[r²SCAN+rVV10] Y₂Te₅O₁₃ (space group P1̄, No. 2): volume per atom = 15.1 A^3/atom
[r²SCAN] titanium tin oxide (Ti₂SnO₅) (space group Pbam, No. 55): volume per atom = 12.4 A^3/atom
[HSE06] CuCa₂O₂Br (space group R3̄m, No. 166): volume per atom = 19.2 A^3/atom
[r²SCAN] TiSi2O6 (space group Pbca): volume per atom = 11.6 A^3/atom
[r²SCAN+rVV10] sodium mercury telluride (Na₁₆Hg₃Te₈) (space group I4/mmm, No. 139): volume per atom = 29.8 A^3/atom
[r²SCAN] LuO₂H (space group P2₁/m, No. 11): volume per atom = 10.3 A^3/atom
[HSE06] K₂GeSiS₄ (space group Pmn2₁, No. 31): volume per atom = 29.6 A^3/atom
[r²SCAN] BiNb3O9 (space group P21/m): volume per atom = 12.9 A^3/atom
[HSE06] W₂Se₃S (space group P6₃/mmc, No. 194): volume per atom = 22.5 A^3/atom
[r²SCAN] Nb₃C₂S₂ (space group P3̄m1, No. 164): volume per atom = 14.8 A^3/atom
[r²SCAN+rVV10] Ac₆Si₂O₃N₆ (space group P1̄, No. 2): volume per atom = 16.9 A^3/atom
[r²SCAN+rVV10] cesium sodium tantalum telluride (Cs₂NaTaTe₄) (space group P1̄, No. 2): volume per atom = 43.0 A^3/atom